Relaxed structures from a DFT study of interstitial Ag at the Te core of the Frank partial of interstitial type in CdTe (F-43m)

They can include metastable forms and reference structures, such as a clean host or a free molecule. Learned potentials proposed many of the starting structures, and made any amorphous part.

The defect in the dipole's cell (AgCd312Te312, net moment 1 μB), relaxed in r2SCAN:
625
Lattice="24.1519 -24.6526 0.0031 23.9229 24.6526 -0.1369 0 0 18.5481" pbc="T T T"
Cd 41.649 2.271 -0.099
Te 33.537 3.311 -0.061
Cd 35.853 5.034 -0.056
Te 28.035 7.081 -0.079
Cd 22.59 8.009 -0.064
Cd 30.712 8.092 -0.104
Te 22.669 10.861 -0.086
Te 30.752 10.966 -0.118
Cd 25.362 11.786 -0.1
Cd 17.39 12.186 -0.067
Te 27.923 -15.612 -0.024
Cd 30.617 -14.766 -0.024
Te 14.682 -12.556 0.001
Te 30.624 -11.946 -0.027
Te 22.628 -11.831 -0.03
Cd 33.391 -11.336 -0.027
Cd 25.297 -10.854 -0.03
Te 33.35 -8.485 -0.027
Cd 12.054 -8.243 0.019
Te 25.333 -8.013 -0.032
Cd 36.128 -7.943 -0.013
Cd 19.928 -7.177 -0.029
Cd 28.037 -7.111 -0.03
Te 12.216 -5.406 0.032
Cd 6.743 -5.124 0.011
Te 36.078 -5.066 0.027
Te 19.962 -4.311 -0.029
Te 28.095 -4.26 -0.027
Cd 30.837 -3.429 -0.018
Cd 22.638 -3.31 -0.031
Te 6.668 -2.305 0.025
Cd 4.012 -1.389 -0.001
Te 22.612 -0.453 -0.035
Te 30.851 -0.543 0.011
Cd 33.578 0.348 -0.011
Cd 17.085 0.431 -0.023
Cd 25.334 0.457 -0.022
Te 25.301 3.309 -0.042
Te 16.994 3.372 0.003
Cd 28.025 4.225 -0.047
Cd 19.745 4.261 -0.031
Te 9.019 5.225 -0.037
Te 19.866 7.142 -0.05
Te 11.831 8.486 -0.005
Cd 14.656 8.776 -0.032
Te 14.611 11.646 -0.035
Cd 11.953 -0.745 0.093
Cd 11.834 5.673 0.074
Cd 37.737 1.973 1.101
Cd 40.496 -1.378 2.017
Ag 14.605 -1.085 1.997
Te 43.117 -2.346 2.123
Cd 45.49 2.385 2.142
Te 40.234 -5.809 2.189
Cd 42.985 -5.152 2.176
Te 40.352 1.405 2.216
Te 7.888 1.495 2.208
Te 12.831 4.168 2.22
Te 37.395 4.511 2.244
Cd 39.958 5.753 2.158
Te 32.094 7.174 2.215
Cd 26.661 8.009 2.24
Cd 34.553 8.666 2.162
Te 26.719 10.859 2.218
Te 18.63 11.076 2.249
Te 34.677 11.513 2.185
Cd 21.36 11.861 2.231
Cd 29.385 11.878 2.201
Te 21.398 14.697 2.206
Te 29.441 14.732 2.188
Cd 24.088 15.596 2.198
Cd 32.027 15.935 2.182
Cd 16.075 16.028 2.223
Te 24.091 18.428 2.175
Cd 26.742 19.405 2.181
Cd 24.101 23.225 2.158
Te 24.201 -23.258 2.294
Te 21.385 -19.453 2.297
Te 29.194 -19.419 2.287
Cd 24.005 -18.425 2.294
Te 16.005 -16.083 2.314
Te 31.914 -15.731 2.296
Te 23.959 -15.6 2.293
Cd 18.605 -14.927 2.298
Cd 26.617 -14.636 2.29
Te 34.679 -12.365 2.305
Te 18.654 -12.094 2.298
Cd 13.287 -11.798 2.328
Te 26.627 -11.806 2.29
Cd 21.26 -10.937 2.291
Cd 29.329 -10.936 2.289
Te 37.417 -9.044 2.3
Te 21.305 -8.088 2.287
Te 29.356 -8.1 2.29
Cd 15.968 -7.625 2.28
Cd 32.108 -7.364 2.29
Cd 23.974 -7.086 2.287
Te 8.188 -5.884 2.309
Te 16.054 -4.771 2.264
Cd 10.762 -4.65 2.317
Te 32.133 -4.495 2.3
Te 24.021 -4.235 2.284
Cd 18.568 -3.394 2.288
Cd 26.728 -3.319 2.292
Te 2.814 -2.411 2.329
Cd 7.995 -1.311 2.29
Te 18.495 -0.5 2.297
Te 26.743 -0.464 2.293
Cd 29.469 0.433 2.325
Cd 21.203 0.468 2.279
Cd 5.23 2.421 2.261
Te 21.153 3.332 2.288
Te 29.429 3.297 2.274
Cd 23.893 4.222 2.278
Cd 32.129 4.272 2.253
Cd 15.617 4.594 2.278
Cd 7.701 6.118 2.275
Te 23.955 7.074 2.256
Te 15.822 7.513 2.276
Cd 18.574 8.218 2.264
Cd 10.54 9.456 2.333
Cd 13.329 12.745 2.287
Te 13.433 -8.959 2.356
Cd 34.916 -3.825 2.362
Te 10.775 -1.803 2.42
Te 34.88 -0.887 2.351
Cd 37.064 0.02 3.993
Te 39.041 -2.052 4.338
Cd 11.769 5.511 4.447
Cd 38.904 -4.838 4.505
Cd 44.385 -1.423 4.454
Te 44.298 1.385 4.479
Te 41.39 5.063 4.483
Te 35.955 7.904 4.481
Cd 30.714 8.102 4.533
Cd 38.486 9.254 4.498
Te 22.669 10.861 4.549
Te 30.756 10.976 4.52
Cd 25.363 11.79 4.535
Cd 33.288 12.318 4.504
Te 25.415 14.633 4.513
Te 17.363 14.996 4.543
Cd 28.076 15.625 4.509
Cd 20.107 15.7 4.525
Te 20.123 18.519 4.494
Te 28.085 18.464 4.492
Cd 22.805 19.41 4.5
Te 22.861 22.238 4.484
Cd 25.458 -22.237 4.591
Te 25.291 -19.412 4.609
Cd 20.077 -18.537 4.625
Cd 27.926 -18.435 4.608
Te 20.007 -15.725 4.618
Te 27.916 -15.615 4.609
Cd 30.603 -14.759 4.601
Cd 22.633 -14.662 4.615
Te 14.691 -12.557 4.641
Te 30.621 -11.941 4.61
Te 22.629 -11.829 4.611
Cd 17.253 -11.281 4.613
Cd 33.387 -11.325 4.623
Cd 25.298 -10.852 4.61
Te 9.498 -9.491 4.642
Te 33.348 -8.478 4.612
Te 17.358 -8.434 4.605
Te 25.334 -8.011 4.607
Cd 36.128 -7.944 4.624
Cd 19.931 -7.183 4.605
Cd 28.037 -7.109 4.609
Cd 6.773 -5.104 4.626
Te 19.971 -4.318 4.592
Te 28.095 -4.259 4.613
Cd 14.703 -3.957 4.618
Cd 30.836 -3.428 4.615
Cd 22.643 -3.309 4.601
Te 6.762 -2.28 4.621
Cd 4.093 -1.384 4.629
Te 14.68 -1.117 4.635
Te 22.628 -0.452 4.589
Te 30.849 -0.541 4.65
Cd 33.576 0.351 4.63
Cd 25.345 0.459 4.607
Te 3.946 1.433 4.572
Cd 41.643 2.265 4.569
Cd 8.968 2.377 4.63
Te 25.305 3.312 4.596
Te 33.538 3.315 4.575
Te 16.961 3.386 4.593
Cd 28.028 4.23 4.591
Cd 19.722 4.262 4.6
Cd 35.848 5.049 4.58
Te 8.963 5.181 4.611
Te 19.854 7.142 4.585
Te 28.038 7.086 4.558
Cd 22.581 8.01 4.573
Te 11.832 8.346 4.623
Cd 14.641 8.743 4.585
Te 14.591 11.611 4.603
Cd 17.371 12.163 4.565
Cd 12.024 -8.128 4.655
Te 12.139 -5.29 4.693
Te 36.078 -5.066 4.666
Cd 17.128 0.452 4.656
Cd 11.807 -0.975 4.932
Te 11.746 1.869 4.912
Cd 37.716 1.986 5.667
Cd 40.476 -1.381 6.657
Te 40.222 -5.814 6.823
Cd 42.973 -5.157 6.812
Te 43.095 -2.351 6.764
Cd 45.563 2.375 6.786
Cd 39.948 5.75 6.793
Cd 34.553 8.674 6.801
Te 34.682 11.521 6.819
Cd 29.387 11.886 6.838
Te 21.404 14.695 6.841
Te 29.448 14.741 6.826
Cd 24.096 15.596 6.832
Cd 32.026 15.969 6.822
Te 24.118 18.428 6.81
Cd 26.773 19.414 6.816
Cd 24.141 23.237 6.789
Te 24.284 -23.245 6.947
Te 21.4 -19.463 6.936
Te 29.203 -19.398 6.933
Cd 24.017 -18.431 6.933
Te 16.006 -16.086 6.949
Te 31.9 -15.708 6.932
Te 23.964 -15.605 6.932
Cd 18.601 -14.917 6.934
Cd 26.622 -14.641 6.931
Te 34.682 -12.403 6.926
Te 18.651 -12.083 6.934
Cd 13.284 -11.77 6.949
Te 26.627 -11.81 6.928
Cd 21.259 -10.933 6.93
Cd 29.326 -10.936 6.928
Te 37.41 -9.054 6.937
Te 21.305 -8.083 6.925
Te 29.358 -8.098 6.927
Cd 15.973 -7.64 6.937
Cd 32.106 -7.344 6.923
Cd 23.974 -7.081 6.924
Te 16.099 -4.793 6.919
Te 32.139 -4.48 6.935
Te 24.016 -4.231 6.924
Cd 18.597 -3.39 6.91
Cd 26.724 -3.316 6.93
Cd 8.118 -1.404 6.922
Te 18.576 -0.509 6.923
Te 26.738 -0.462 6.934
Cd 21.255 0.481 6.914
Te 7.69 1.403 6.897
Te 40.302 1.4 6.856
Cd 5.079 2.446 6.933
Te 21.15 3.341 6.918
Te 29.432 3.298 6.91
Cd 23.889 4.229 6.91
Cd 32.131 4.275 6.888
Te 37.389 4.5 6.873
Cd 7.713 6.153 6.921
Te 23.956 7.08 6.89
Te 32.096 7.178 6.851
Te 15.805 7.502 6.923
Cd 26.661 8.015 6.875
Cd 18.575 8.216 6.904
Cd 10.536 9.402 6.929
Te 26.721 10.865 6.854
Te 18.626 11.072 6.886
Cd 21.359 11.857 6.867
Cd 13.325 12.736 6.925
Cd 16.068 16.023 6.858
Te 13.421 -8.932 6.964
Te 8.177 -5.852 6.958
Cd 10.704 -4.502 7.019
Cd 34.923 -3.81 6.999
Te 2.859 -2.4 6.95
Te 34.903 -0.87 6.986
Cd 29.464 0.433 6.963
Cd 15.883 4.552 6.989
Te 12.964 4.733 7.143
Te 10.823 -1.72 7.395
Te 12.021 2.136 7.651
Te 14.573 -0.932 8.735
Cd 37.065 0.032 8.667
Cd 9.236 2.492 8.924
Te 39.034 -2.054 8.985
Cd 38.903 -4.84 9.145
Cd 14.668 -3.773 9.127
Cd 44.391 -1.425 9.079
Te 44.289 1.382 9.086
Te 41.389 5.065 9.115
Te 35.958 7.898 9.113
Cd 38.485 9.257 9.128
Cd 33.29 12.326 9.135
Cd 28.081 15.632 9.144
Te 20.128 18.523 9.125
Te 28.099 18.471 9.136
Cd 22.81 19.411 9.121
Te 22.868 22.238 9.096
Te 20.006 -15.727 9.248
Cd 22.632 -14.663 9.248
Te 30.618 -11.943 9.247
Te 22.632 -11.83 9.246
Cd 33.38 -11.315 9.22
Cd 25.299 -10.851 9.245
Te 33.346 -8.469 9.237
Te 25.335 -8.01 9.242
Cd 19.935 -7.173 9.244
Cd 28.038 -7.107 9.244
Te 19.964 -4.31 9.244
Te 28.097 -4.257 9.247
Cd 22.638 -3.31 9.245
Te 22.625 -0.452 9.246
Cd 17.064 0.318 9.234
Cd 41.636 2.267 9.18
Te 25.308 3.312 9.226
Te 33.536 3.313 9.211
Cd 28.03 4.231 9.225
Cd 19.729 4.254 9.246
Cd 35.85 5.039 9.214
Te 9.032 5.245 9.24
Te 19.854 7.137 9.222
Te 28.04 7.088 9.193
Cd 22.579 8.011 9.207
Cd 30.715 8.105 9.168
Te 22.67 10.863 9.186
Te 30.759 10.98 9.155
Te 14.613 11.636 9.241
Cd 25.363 11.793 9.171
Cd 17.392 12.179 9.207
Te 25.42 14.636 9.151
Te 17.373 15.009 9.177
Cd 20.118 15.706 9.158
Cd 25.506 -22.236 9.287
Te 25.3 -19.413 9.252
Cd 20.078 -18.538 9.252
Cd 27.935 -18.436 9.26
Te 27.918 -15.617 9.254
Cd 30.605 -14.762 9.264
Te 14.689 -12.554 9.259
Cd 17.253 -11.284 9.258
Te 9.508 -9.484 9.269
Te 17.367 -8.438 9.254
Cd 12.039 -8.123 9.285
Cd 36.128 -7.942 9.26
Te 12.188 -5.292 9.305
Cd 6.785 -5.081 9.293
Te 36.076 -5.065 9.301
Cd 30.838 -3.426 9.254
Te 6.779 -2.257 9.276
Cd 4.105 -1.381 9.267
Te 30.852 -0.54 9.285
Cd 33.58 0.35 9.263
Cd 25.343 0.46 9.255
Te 4.001 1.439 9.317
Te 17.001 3.326 9.303
Te 11.842 8.498 9.302
Cd 14.673 8.766 9.261
Cd 11.799 5.729 9.645
Cd 37.724 1.98 10.358
Cd 40.487 -1.379 11.291
Cd 13.66 -1.042 11.257
Cd 42.985 -5.152 11.447
Te 43.107 -2.347 11.396
Cd 45.499 2.384 11.411
Cd 39.954 5.753 11.429
Cd 34.554 8.668 11.431
Te 34.682 11.515 11.449
Te 24.101 18.427 11.444
Cd 26.752 19.408 11.443
Cd 24.124 23.22 11.418
Cd 15.953 -7.557 11.535
Te 40.233 -5.804 11.46
Te 16.008 -4.699 11.485
Cd 8.066 -1.185 11.523
Te 40.331 1.404 11.491
Te 8.219 1.612 11.487
Cd 5.484 2.401 11.538
Te 29.43 3.298 11.546
Cd 23.906 4.225 11.547
Cd 32.13 4.273 11.525
Te 37.39 4.512 11.514
Cd 15.596 4.568 11.549
Te 23.959 7.078 11.522
Te 32.096 7.176 11.485
Cd 26.664 8.016 11.51
Cd 18.565 8.205 11.54
Te 26.725 10.867 11.488
Te 18.63 11.067 11.523
Cd 21.359 11.857 11.504
Cd 29.391 11.891 11.473
Te 21.402 14.695 11.478
Te 29.458 14.747 11.46
Cd 24.092 15.595 11.467
Cd 16.081 16.034 11.494
Cd 32.043 15.964 11.451
Te 24.21 -23.264 11.556
Te 21.393 -19.455 11.572
Cd 24.014 -18.428 11.566
Te 16.004 -16.083 11.581
Te 31.913 -15.751 11.564
Te 23.958 -15.602 11.568
Cd 18.605 -14.931 11.57
Cd 26.614 -14.633 11.567
Te 34.672 -12.292 11.564
Te 18.661 -12.098 11.567
Cd 13.291 -11.792 11.577
Te 26.627 -11.804 11.565
Cd 21.263 -10.934 11.565
Cd 29.329 -10.931 11.566
Te 13.445 -8.952 11.578
Te 37.422 -9.034 11.573
Te 21.309 -8.085 11.561
Te 29.356 -8.096 11.564
Cd 32.106 -7.356 11.561
Cd 23.978 -7.085 11.563
Te 8.244 -5.852 11.582
Cd 10.796 -4.526 11.64
Te 32.135 -4.489 11.573
Te 24.023 -4.234 11.559
Cd 34.918 -3.819 11.636
Cd 18.559 -3.404 11.56
Cd 26.73 -3.317 11.568
Te 2.839 -2.41 11.569
Te 34.886 -0.881 11.625
Te 18.504 -0.515 11.567
Te 26.745 -0.463 11.573
Cd 29.472 0.433 11.601
Cd 21.205 0.471 11.553
Te 21.169 3.332 11.552
Te 12.821 4.012 11.594
Te 5.057 5.205 11.565
Cd 7.704 6.088 11.587
Te 15.812 7.491 11.567
Cd 10.507 9.552 11.579
Cd 13.336 12.753 11.56
Te 10.894 -1.68 11.767
Cd 37.067 0.024 13.272
Te 39.041 -2.05 13.618
Cd 11.831 5.668 13.64
Cd 44.387 -1.422 13.719
Te 44.285 1.385 13.736
Te 22.864 22.239 13.737
Cd 25.506 -22.238 13.826
Te 17.353 -8.429 13.839
Cd 38.906 -4.836 13.779
Te 6.798 -2.25 13.822
Te 14.623 -1.088 13.838
Te 4.003 1.437 13.768
Cd 41.631 2.267 13.837
Te 33.536 3.313 13.848
Te 17.003 3.377 13.841
Te 41.385 5.066 13.755
Te 28.037 7.084 13.829
Te 35.954 7.902 13.751
Cd 22.593 8.014 13.841
Cd 30.714 8.095 13.804
Te 11.83 8.478 13.84
Cd 38.485 9.252 13.764
Te 22.676 10.866 13.821
Te 30.753 10.969 13.79
Cd 25.369 11.795 13.805
Cd 17.387 12.182 13.835
Cd 33.289 12.3 13.77
Te 25.419 14.638 13.785
Te 17.373 15.012 13.814
Cd 28.08 15.634 13.773
Cd 20.118 15.708 13.795
Te 20.126 18.526 13.765
Te 28.093 18.474 13.758
Cd 22.808 19.412 13.763
Te 25.299 -19.415 13.88
Cd 20.075 -18.538 13.893
Cd 27.934 -18.437 13.878
Te 20.005 -15.726 13.891
Te 27.921 -15.617 13.877
Cd 30.61 -14.764 13.871
Cd 22.63 -14.661 13.887
Te 14.689 -12.558 13.895
Te 30.62 -11.944 13.882
Te 22.629 -11.828 13.886
Cd 17.248 -11.277 13.87
Cd 33.378 -11.301 13.904
Cd 25.298 -10.852 13.885
Te 9.494 -9.512 13.91
Te 33.347 -8.459 13.887
Cd 12.044 -8.211 13.896
Te 25.336 -8.011 13.883
Cd 36.13 -7.937 13.897
Cd 19.929 -7.184 13.878
Cd 28.04 -7.109 13.886
Te 12.19 -5.374 13.938
Cd 6.777 -5.079 13.854
Te 36.079 -5.06 13.94
Te 19.966 -4.319 13.866
Te 28.097 -4.259 13.888
Cd 14.708 -3.959 13.887
Cd 30.839 -3.429 13.893
Cd 22.639 -3.311 13.872
Cd 4.115 -1.382 13.866
Te 22.618 -0.454 13.868
Te 30.852 -0.543 13.926
Cd 17.137 0.448 13.895
Cd 33.579 0.35 13.906
Cd 25.338 0.457 13.884
Te 25.307 3.31 13.87
Cd 28.03 4.227 13.864
Cd 19.751 4.267 13.863
Cd 35.846 5.047 13.853
Te 9.037 5.197 13.891
Te 19.869 7.146 13.856
Cd 14.656 8.77 13.877
Te 14.608 11.641 13.876
Cd 9.225 2.403 14.047
Cd 11.726 -0.884 14.337
Te 11.885 1.897 15.047
Cd 37.715 1.988 14.95
Cd 40.483 -1.378 15.932
Te 43.103 -2.346 16.036
Cd 45.556 2.377 16.035
Cd 24.139 23.239 16.041
Te 40.227 -5.808 16.098
Cd 42.978 -5.152 16.085
Te 40.304 1.402 16.132
Te 37.388 4.505 16.148
Te 13.08 4.952 16.117
Cd 39.947 5.757 16.066
Te 32.093 7.171 16.124
Cd 26.66 8.004 16.148
Cd 34.553 8.659 16.075
Te 26.712 10.853 16.127
Te 34.678 11.505 16.091
Cd 21.38 11.875 16.14
Cd 29.378 11.86 16.11
Te 21.41 14.71 16.115
Te 29.416 14.712 16.099
Cd 24.102 15.603 16.104
Cd 31.995 15.901 16.088
Cd 16.073 16.03 16.131
Te 24.113 18.435 16.08
Cd 26.765 19.419 16.075
Te 24.278 -23.242 16.166
Te 21.395 -19.462 16.206
Te 29.203 -19.396 16.203
Cd 24.011 -18.429 16.195
Te 15.999 -16.078 16.223
Te 31.905 -15.722 16.194
Te 23.966 -15.603 16.202
Cd 18.597 -14.914 16.203
Cd 26.626 -14.642 16.2
Te 34.679 -12.377 16.199
Te 18.643 -12.08 16.197
Cd 13.289 -11.812 16.219
Te 26.63 -11.811 16.202
Cd 21.254 -10.934 16.203
Cd 29.33 -10.939 16.203
Te 13.433 -8.975 16.225
Te 37.415 -9.042 16.209
Te 21.3 -8.084 16.2
Te 29.361 -8.1 16.203
Cd 15.981 -7.675 16.182
Cd 32.109 -7.348 16.21
Cd 23.97 -7.083 16.199
Te 8.097 -5.927 16.214
Te 16.112 -4.826 16.163
Te 32.141 -4.482 16.214
Te 24.013 -4.233 16.196
Cd 18.598 -3.397 16.187
Cd 26.722 -3.318 16.205
Te 2.858 -2.396 16.182
Cd 7.88 -1.33 16.242
Te 18.532 -0.507 16.204
Te 26.734 -0.464 16.209
Cd 29.462 0.43 16.237
Cd 21.227 0.473 16.185
Te 7.656 1.456 16.158
Cd 5.03 2.448 16.171
Te 21.154 3.335 16.191
Te 29.429 3.295 16.186
Cd 23.893 4.223 16.185
Cd 32.129 4.269 16.164
Cd 15.892 4.569 16.193
Cd 7.726 6.131 16.198
Te 23.955 7.074 16.163
Te 15.861 7.561 16.198
Cd 18.624 8.255 16.178
Cd 10.536 9.431 16.194
Te 18.646 11.105 16.159
Cd 13.326 12.748 16.198
Cd 10.711 -4.867 16.267
Cd 34.925 -3.808 16.275
Te 34.908 -0.868 16.264
Te 10.571 -2.059 16.54
Te 14.703 -1.14 17.906
Te 11.794 1.959 17.855
Cd 37.068 0.031 17.953
Te 39.041 -2.054 18.26
Cd 38.906 -4.84 18.422
Cd 44.4 -1.422 18.352
Te 44.302 1.386 18.351
Cd 9.044 2.425 18.369
Te 41.387 5.068 18.387
Te 35.956 7.894 18.392
Cd 38.483 9.254 18.41
Cd 33.286 12.298 18.411
Te 25.404 14.628 18.428
Cd 28.064 15.617 18.422
Cd 20.119 15.712 18.433
Te 20.13 18.53 18.4
Te 28.055 18.454 18.407
Cd 22.812 19.419 18.396
Te 22.881 22.247 18.363
Cd 25.426 -22.23 18.532
Te 25.283 -19.406 18.522
Cd 20.076 -18.533 18.523
Cd 27.919 -18.43 18.521
Te 20.003 -15.721 18.52
Cd 22.632 -14.665 18.519
Cd 17.251 -11.297 18.529
Te 9.49 -9.514 18.542
Te 17.363 -8.45 18.518
Cd 14.717 -3.949 18.462
Te 3.905 1.428 18.53
Te 17.374 15.016 18.452
